Ge₂N₃H (#36); the study of doping limits (r2SCAN, against HSE06's band edges); n-type doping limit below the conduction-band bottom: 0.44 eV; p-type doping limit above the valence-band top: 1.96 eV; lower doping limit: 0.44 eV
α-AgGaO₂; the study of doping limits (r2SCAN, against HSE06's band edges); n-type doping limit below the conduction-band bottom: -0.216 eV; p-type doping limit above the valence-band top: -0.46 eV
PbBi₄Te₇ (#164); the study of doping limits (r2SCAN+rVV10, against HSE06's band edges); n-type doping limit below the conduction-band bottom: 0.168 eV; p-type doping limit above the valence-band top: 0.19 eV
α-BaZn₂As₂ (#62); the study of doping limits (r2SCAN+rVV10, against HSE06's band edges); n-type doping limit below the conduction-band bottom: -0.04 eV; p-type doping limit above the valence-band top: -0.96 eV
BiInO4 (P2/c); the study of doping limits (r2SCAN, against HSE06's band edges); n-type doping limit below the conduction-band bottom: -1.63 eV; p-type doping limit above the valence-band top: 1.71 eV
SrAlSiN₃ (#4); the study of doping limits (r2SCAN, against HSE06's band edges); n-type doping limit below the conduction-band bottom: 1.53 eV; p-type doping limit above the valence-band top: 0.81 eV; lower doping limit: 0.81 eV
Cu₂GeTeS₂ (#44); the study of doping limits (r2SCAN, against HSE06's band edges); n-type doping limit below the conduction-band bottom: 0.258 eV; p-type doping limit above the valence-band top: -0.49 eV
MgCdSe₂ (#115); the study of doping limits (r2SCAN, against HSE06's band edges); n-type doping limit below the conduction-band bottom: -0.57 eV; p-type doping limit above the valence-band top: 0.15 eV; higher doping limit: 0.15 eV